Formula & Symmetry & Theory & Result \\
\hline
CsK2NpO5 & Immm & r²SCAN with spin–orbit coupling & valence-band spin-splitting energy 0.00 meV; linear-in-k valence-band spin-splitting parameter 0.00 eV Å; spin-splitting energy ΔE (CB) 0.00 meV; spin-splitting strength α in the conduction band 0.00 eV Å \\
CaCo2ZnGe2 & P-3m1 & DFT-r2SCAN & ρλ figure of merit along the worst transport axis 54.3 ×10⁻¹⁶ Ω m²; transport spin polarisation 51 % \\
FeNi2 & Immm & DFT-r2SCAN & mean atoms-in-molecules (AIM) basin volume for Fe 10.4 Å3; mean atoms-in-molecules (AIM) basin volume for Ni 11.2 Å3 \\
CaLaMgTaO6 & Pc & DFT-r2SCAN & electron density-of-states effective mass 2.5 m_e; effective density of states at the conduction band edge at 300 K 9.7e+19 cm^-3; E_CB2 − E_CB1 0.14 eV; effective mass (holes) 7.4 m_e; density of states effective mass of holes 13 m_e; 300 K effective density of valence-band states N_V 1.1e+21 cm^-3 \\
Y5Ir4Pd & P4/mmm & DFT-r2SCAN & DOS at the Fermi level 0.35 per eV per atom \\
La2Ni4AgP3 & P-4m2 & DFT-r2SCAN & mean atoms-in-molecules (AIM) basin volume for La 19.5 Å3; mean atoms-in-molecules (AIM) basin volume for Ni 12.6 Å3; mean atoms-in-molecules (AIM) basin volume for Ag 16.8 Å3; mean atoms-in-molecules (AIM) basin volume for P 18.0 Å3 \\
SnP & P4/mmm & DFT-r2SCAN & mean atoms-in-molecules (AIM) basin volume for Sn 23.1 Å3; mean atoms-in-molecules (AIM) basin volume for P 22.9 Å3 \\
monoclinic CuNb2O6 & - & DFT-r2SCAN & pressure derivative of the band gap -43.3 meV/GPa; computed slope of E_g versus the natural logarithm of volume 5.00 eV; computed V(∂E_g^dir/∂V) 4.84 eV; d ln M/d ln V 0.07; hydrostatic bulk modulus 116 GPa \\
C14H20N2O & P-1 & r²SCAN+rVV10 & stiffness coefficient c45 0.1 GPa; stiffness coefficient c46 1.0 GPa; stiffness coefficient c56 -0.6 GPa \\
MgPdTi6S12 & C2/m & DFT-r2SCAN & Pd 4d partial density of states at the Fermi level per eV per Pd atom 0.44; Ti 3d partial density of states at the Fermi level per eV per Ti atom 1.16; S 3p partial density of states at the Fermi level per eV per S atom 0.12 \\
Ag2MgAlTe4 & I-4 & r²SCAN+rVV10 & unscreened free-carrier plasma energy ħω_p 2.10 eV; energy of the lowest plasmon mode 13.51 eV; fraction of incident sunlight absorbed by an opaque specimen 77 %; visible light transmittance of a 10 nm film 87 %; hyperbolic bandwidth 0.00 eV; mean imaginary dielectric constant ε₂ due to interband transitions at wavelengths of 800 to 2500 nm 4.8 \\
UH4I5 & I4 & r²SCAN+rVV10 & separation of the two highest valence bands in the VBM spin channel 0.06 eV \\
Co5IrGa6 & Cmmm & DFT-r2SCAN & shear modulus μ 81.8 GPa; Young's modulus 215 GPa; Poisson's coefficient ν 0.31; density 10.3 g/cc; hydrostatic bulk modulus 189 GPa; A_U 0.87 \\
Bi2InNbO7 & Imma & DFT-r2SCAN & stiffness coefficient c44 81.2 GPa; stiffness coefficient c55 50.5 GPa; stiffness coefficient c66 76.4 GPa \\
Ni4Co2PdSe12 & C2/m & r²SCAN+rVV10 & plasma frequency 2.60 eV; r.m.s. Fermi speed 3.45 ×10⁵ m/s; ρ_0 × λ 27.8 ×10⁻¹⁶ Ω m²; smallest principal plasma frequency 2.16 eV; maximum plasma frequency 3.22 eV; resistivity scaling figure of merit ρλ for the best axis 19.9 ×10⁻¹⁶ Ω m² \\
CsEu(BH4)3 & P21212 & DFT-HSE06 & computed band gap 3.40 eV \\
YAuSb2 & P4/nmm & DFT-r2SCAN & N(E_F) with SOC 0.29 per eV per atom \\
BaCaLa2Rh & P4/mmm & DFT-r2SCAN & plasma frequency 2.48 eV; r.m.s. Fermi speed 3.19 ×10⁵ m/s; ρ_0 × λ 26.9 ×10⁻¹⁶ Ω m²; smallest principal plasma frequency 2.20 eV; maximum plasma frequency 2.62 eV; resistivity scaling figure of merit ρλ for the best axis 25.1 ×10⁻¹⁶ Ω m² \\
orthorhombic Sm2TiO5 & - & DFT-r2SCAN & B/G ratio 2.18; longitudinal sound velocity v_L 6.06 km/s; transverse acoustic velocity 3.23 km/s; average acoustic velocity 3.61 km/s; Debye temperature 444 K; minimum phonon thermal conductivity 1.2 W/(m K) \\
Sr4As2N & I4/mmm & r²SCAN+rVV10 & computed band gap 0.00 eV \\
Ag4Te3 & Fd-3m & r²SCAN+rVV10 & volume-normalized absorption cross section of a small nanosphere in water (400–700 nm) 16 μm²/μm³; volume-normalized absorption cross section of a small nanosphere in water (700–1350 nm) 12 μm²/μm³ \\
Sr3(BO3)P & P63/mmc & DFT-r2SCAN & average Bader charge of Sr 1.53 e; average Bader charge of B 2.40 e; average Bader charge of P -2.11 e; average Bader charge of O -1.63 e \\
Ba2TiMoO6 & I4/mmm & r²SCAN+U & volume per atom 13.2 A^3/atom \\
Ni13Pd2 & P-1 & DFT-r2SCAN & K_0 201 GPa \\
Y4SbAsSe2 & P2/m & r²SCAN+rVV10 & unscreened free-carrier plasma energy ħω_p 4.29 eV; smallest principal Drude plasma energy ħω_p 4.09 eV; energy of the lowest plasmon mode 1.54 eV; width of the transparent window on the high-energy side of the plasmon 0.00 eV; fraction of incident sunlight absorbed by an opaque specimen 57 %; visible light transmittance of a 10 nm film 62 % \\
Y4MgAg2Au & R-3m & DFT-r2SCAN & interband imaginary permittivity ε″ at 0.5 eV 59; interband imaginary permittivity ε″ at 0.75 eV 47; interband imaginary permittivity ε″ at 1 eV 29; interband imaginary permittivity ε″ at 1.25 eV 17; interband imaginary permittivity ε″ at 1.5 eV 12; interband imaginary permittivity ε″ at 2 eV 11 \\
AgZn2Ga8 & P-1 & DFT-r2SCAN & Ga 4p electron count per atom (filled states) 2.1; band center ε_4p − E_F of occupied Ga states -4.00 eV \\
HfRuIrGa & F-43m & DFT-r2SCAN & N(E_F) with SOC 0.05 per eV per atom \\
Ti3C2N & Immm & DFT-r2SCAN & Ti 3d electron count per atom (filled states) 2.6; band center ε_3d − E_F of occupied Ti states -3.79 eV; C 2p electron count per atom (filled states) 3.4; band center ε_2p − E_F of occupied C states -3.62 eV; N 2p electron count per atom (filled states) 4.2; band center ε_2p − E_F of occupied N states -4.94 eV \\
Na3HBrCl & P21/m & r²SCAN+rVV10 & mean atoms-in-molecules (AIM) basin volume for Na 10.0 Å3; mean atoms-in-molecules (AIM) basin volume for H 17.8 Å3; mean atoms-in-molecules (AIM) basin volume for Br 45.4 Å3; mean atoms-in-molecules (AIM) basin volume for Cl 36.8 Å3 \\
KAsO3 & P212121 & DFT-r2SCAN & B/G ratio 1.84; longitudinal sound velocity v_L 3.61 km/s; transverse acoustic velocity 2.02 km/s; average acoustic velocity 2.25 km/s; Debye temperature 258 K; minimum phonon thermal conductivity 0.63 W/(m K) \\
YNiAuIn & F-43m & DFT-r2SCAN & interband imaginary permittivity ε″ at 3 eV 6.8; interband imaginary permittivity ε″ at 5 eV 9.0 \\